Crystal	Space group	Functional	Remark	Result
Be2 Ho2 O7 Si1	P-42₁m	r²SCAN	signs depend on the cell's orientation	piezoelectric stress coefficient (e14) 0.56 C/m²; piezoelectric stress coefficient (e36) 0.38 C/m²
Fe1 O6 Sb1 Zr1	P312	r2SCAN+U and HSE06	signs depend on the cell's orientation	piezoelectric stress coefficient (e14) 0.02 C/m²; piezoelectric stress coefficient (e22) -0.01 C/m²
Ag2 Bi1 O3	Pnn2	r²SCAN	signs depend on the cell's orientation	piezoelectric stress coefficient (e15) -0.45 C/m²; piezoelectric stress coefficient (e24) 0.34 C/m²; piezoelectric stress coefficient (e31) 0.39 C/m²; piezoelectric stress coefficient (e32) 0.14 C/m²; piezoelectric stress coefficient (e33) 1.56 C/m²
Hg2 Mg1 S3	Cmc2₁	r2SCAN+rVV10 and r2SCAN	signs depend on the cell's orientation	piezoelectric stress coefficient (e15) -0.35 C/m²; piezoelectric stress coefficient (e24) -0.33 C/m²; piezoelectric stress coefficient (e31) -0.40 C/m²; piezoelectric stress coefficient (e32) -0.42 C/m²; piezoelectric stress coefficient (e33) 0.60 C/m²
MnC₆N₂H₄Br₂	P2₁	r2SCAN+rVV10 and HSE06	signs depend on the cell's orientation	piezoelectric stress coefficient (e14) 0.01 C/m²; piezoelectric stress coefficient (e16) 0.04 C/m²; piezoelectric stress coefficient (e21) 0.02 C/m²; piezoelectric stress coefficient (e22) 0.05 C/m²; piezoelectric stress coefficient (e23) 0.06 C/m²; piezoelectric stress coefficient (e25) 0.02 C/m²
As1 Ge1 P1 Zn1	Cc	r²SCAN	signs depend on the cell's orientation	piezoelectric stress coefficient (e31) 0.14 C/m²; piezoelectric stress coefficient (e32) -0.14 C/m²; piezoelectric stress coefficient (e33) 0.00 C/m²; piezoelectric stress coefficient (e35) -0.01 C/m²
F4 In1 Zn1	P1	r²SCAN	signs depend on the cell's orientation	piezoelectric stress coefficient (e31) 0.02 C/m²; piezoelectric stress coefficient (e32) 0.13 C/m²; piezoelectric stress coefficient (e33) 0.06 C/m²; piezoelectric stress coefficient (e34) 0.04 C/m²; piezoelectric stress coefficient (e35) -0.09 C/m²; piezoelectric stress coefficient (e36) -0.06 C/m²
Se4 Sn2 Zn1	C2	r2SCAN+rVV10 and r2SCAN	signs depend on the cell's orientation	piezoelectric stress coefficient (e14) -0.14 C/m²; piezoelectric stress coefficient (e16) -0.17 C/m²; piezoelectric stress coefficient (e21) 0.03 C/m²; piezoelectric stress coefficient (e22) -0.30 C/m²; piezoelectric stress coefficient (e23) 0.07 C/m²; piezoelectric stress coefficient (e25) -0.05 C/m²
Mg1 O12 V5	P1	r2SCAN+U and HSE06	signs depend on the cell's orientation	piezoelectric stress coefficient (e31) 0.17 C/m²; piezoelectric stress coefficient (e32) 0.00 C/m²; piezoelectric stress coefficient (e33) 0.10 C/m²; piezoelectric stress coefficient (e34) -0.06 C/m²; piezoelectric stress coefficient (e35) 0.01 C/m²; piezoelectric stress coefficient (e36) -0.02 C/m²
Mg4 S6 Si1	Cc	r²SCAN	signs depend on the cell's orientation	piezoelectric stress coefficient (e11) -0.29 C/m²; piezoelectric stress coefficient (e12) 0.13 C/m²; piezoelectric stress coefficient (e13) -0.02 C/m²; piezoelectric stress coefficient (e15) -0.17 C/m²; piezoelectric stress coefficient (e24) -0.38 C/m²; piezoelectric stress coefficient (e26) 0.23 C/m²
Mn1 Te5 Zn4	Cm	r2SCAN+rVV10 and PBEsol+U	signs depend on the cell's orientation	piezoelectric stress coefficient (e31) -0.02 C/m²; piezoelectric stress coefficient (e32) 0.06 C/m²; piezoelectric stress coefficient (e33) -0.02 C/m²; piezoelectric stress coefficient (e35) 0.02 C/m²
Al4 S7 Sr1	Pmn2₁	r²SCAN	signs depend on the cell's orientation	piezoelectric stress coefficient (e15) 0.72 C/m²; piezoelectric stress coefficient (e24) 0.19 C/m²; piezoelectric stress coefficient (e31) 0.40 C/m²; piezoelectric stress coefficient (e32) 0.36 C/m²; piezoelectric stress coefficient (e33) 0.80 C/m²
defect chalcopyrite ZnGa2S4	I-4	r²SCAN	signs depend on the cell's orientation	piezoelectric stress coefficient (e14) 0.11 C/m²; piezoelectric stress coefficient (e15) 0.01 C/m²; piezoelectric stress coefficient (e31) 0.00 C/m²; piezoelectric stress coefficient (e36) 0.15 C/m²
Au1 Ge1 La3 S7	P6₃	r²SCAN	signs depend on the cell's orientation	piezoelectric stress coefficient (e14) -0.08 C/m²; piezoelectric stress coefficient (e15) -0.22 C/m²; piezoelectric stress coefficient (e31) -0.40 C/m²; piezoelectric stress coefficient (e33) 0.50 C/m²
Ag1 Ga1 Se4 Sn1	I-4	r2SCAN+rVV10 and r2SCAN	signs depend on the cell's orientation	piezoelectric stress coefficient (e14) 0.17 C/m²; piezoelectric stress coefficient (e15) -0.03 C/m²; piezoelectric stress coefficient (e31) 0.03 C/m²; piezoelectric stress coefficient (e36) 0.15 C/m²
Be3 Br1 Li4 O12 P3	P-43n	r²SCAN	signs depend on the cell's orientation	piezoelectric stress coefficient (e14) 0.11 C/m²
Al1 Ga1 S4 Zn1	I-4	r²SCAN	signs depend on the cell's orientation	piezoelectric stress coefficient (e14) 0.13 C/m²; piezoelectric stress coefficient (e15) 0.00 C/m²; piezoelectric stress coefficient (e31) 0.00 C/m²; piezoelectric stress coefficient (e36) 0.17 C/m²
defect chalcopyrite CdGa₂Se₄	I-4	r2SCAN+rVV10 and r2SCAN	signs depend on the cell's orientation	piezoelectric stress coefficient (e14) -0.17 C/m²; piezoelectric stress coefficient (e15) -0.03 C/m²; piezoelectric stress coefficient (e31) -0.01 C/m²; piezoelectric stress coefficient (e36) -0.19 C/m²
C₈H₈Cl₂CoN₄	I4₁22	r2SCAN+rVV10 and HSE06	signs depend on the cell's orientation	piezoelectric stress coefficient (e14) 0.04 C/m²
Ba2BiAlTe5	Cmc21	r2SCAN+rVV10 and r2SCAN	signs depend on the cell's orientation	piezoelectric stress coefficient (e15) 0.19 C/m²; piezoelectric stress coefficient (e24) 0.07 C/m²; piezoelectric stress coefficient (e31) 0.07 C/m²; piezoelectric stress coefficient (e32) 0.61 C/m²; piezoelectric stress coefficient (e33) -0.23 C/m²
ordered Mg₀.₅Hg₀.₅Te	Pmn2₁	r2SCAN+rVV10 and r2SCAN	signs depend on the cell's orientation	piezoelectric stress coefficient (e15) -0.09 C/m²; piezoelectric stress coefficient (e24) 0.14 C/m²; piezoelectric stress coefficient (e31) -0.16 C/m²; piezoelectric stress coefficient (e32) 0.10 C/m²; piezoelectric stress coefficient (e33) 0.06 C/m²
nickelaustinite CaNi(AsO₄)(OH)	-	r2SCAN+U and HSE06	signs depend on the cell's orientation	piezoelectric stress coefficient (e14) -0.05 C/m²; piezoelectric stress coefficient (e25) 0.04 C/m²; piezoelectric stress coefficient (e36) -0.06 C/m²
N6 W1 Zr3	Cmc2₁	r²SCAN	signs depend on the cell's orientation	piezoelectric stress coefficient (e15) 0.12 C/m²; piezoelectric stress coefficient (e24) 0.23 C/m²; piezoelectric stress coefficient (e31) 0.11 C/m²; piezoelectric stress coefficient (e32) -0.43 C/m²; piezoelectric stress coefficient (e33) 0.70 C/m²
Al1 B1 Ca1 O4	Ccc2	r²SCAN	signs depend on the cell's orientation	piezoelectric stress coefficient (e15) 0.03 C/m²; piezoelectric stress coefficient (e24) 0.10 C/m²; piezoelectric stress coefficient (e31) 0.37 C/m²; piezoelectric stress coefficient (e32) 0.58 C/m²; piezoelectric stress coefficient (e33) -0.07 C/m²